Simulation summary

According to GGA-PBEsol, barium iridium oxide (Ba<sub>2</sub>IrO<sub>4</sub>) (I4/mmm, tetragonal) (remark: without LO-TO splitting) has a highest zone-center phonon of 593 cm-1.

At the MACE-MPA-0 (machine-learned potential) level, magnesium tin lead arsenide (Mg<sub>2</sub>Sn<sub>3</sub>PbAs<sub>4</sub>) (Pm, monoclinic) shows a volume of 25.3 Å³/atom.

According to HSE03, Mn<sub>2</sub>FeSn intermetallic (F-43m, cubic) has a volume of 17.0 Å³/atom.

According to MS0, La2GeTiO6 (R-3) has a calculated smallest direct gap of 1.660 eV.